the reaction MoCl* → Mo* + Cl* on Si-terminated Mo5Si3(110) by optB88-vdW//rev-vdW-DF2 (remark: this method puts whole depositions too far uphill) -> reaction energy (each species adsorbed separately) 0.61 eV